diamond cubic Si (Fd-3m), Au on Si's site, charge 0, spin 1/2, about C1 symmetry, nucleus: Si with 3 Si at 2.30 to 2.36 Å and 1 Au at 2.38 Å, 3.95 Å from the atom with the most spin by HSE (remark: not the lowest state that a search found; the ground state is unsure; rough, as it's sensitive to the k-mesh; the isotropic part lacks core polarization) -> isotropic HFCC of ²⁹Si -14.7 MHz, anisotropic HF interaction constant b for ²⁹Si (defined by A∥ = a + 2b) -6.49 MHz
amorphous SiO2 with 4.1 OH per nm², bis(cyclopentadienyl)dimethylhafnium adsorbed on a full inhibitor layer of (dimethylamino)trimethylsilane (bound by SiMe3(NMe2) + H* → SiC3H9* + C2H7N; 2.8 per nm²), less one molecule per cell,, 1.45 nm² cell by HSE06-D3(BJ)//r2SCAN+rVV10 (remark: not checked against measurements; one patch of a glass that a learned potential made; the slab has a lower form) -> adsorption energy for molecular (undissociated) adsorption, negative if favorable -0.86 eV
clean Mo(110) vs. β-Si3N4(0001) bearing 6.0 OH/nm² and 6.0 NH/nm², initial uptake of MoCl5 after the inhibitor ethanol (100 Pa; a full layer wherever it stays), precursor pressure at the surface 10 Pa by transition-state theory on optB88-vdW//r2SCAN+rVV10 (no better than guessing on published processes) (remark: r2SCAN+rVV10 missed its lab check on sticking probabilities; first steps on ideal surfaces, not a film's selectivity; the limits are for a further step that takes 1 s or no time; the slab has a lower form; this approach missed its lab check on selectivity; uptake on Mo(110) is rough; uptake on hydroxylated Si3N4 may be too high) -> lower end of the estimated range of log10 of the Mo(110) versus hydroxylated Si3N4 uptake-rate ratio at 250 °C 0.0, upper limit of log10 of the uptake rate on Mo(110) over that on hydroxylated Si3N4 at 250 °C 4.1
the gas-phase dissociation TiF4(NHMe2) → TiF4 + HNMe2 by B2GP-PLYP-D3(BJ)//ωB97X-D3(BJ) (remark: not checked against measurements) -> D_0 1.01 eV